Calculated properties

Sr2Si3Ge (Pmm2) | r²SCAN+D3(BJ) | near-Fermi-level density of states (DOS, window half-width ≈ 0.2 eV) 0.340 states/eV per atom
CoAl4 (I4/m) | HSEsol | near-Fermi-level density of states (DOS, window half-width ≈ 0.2 eV) 0.320 states/eV per atom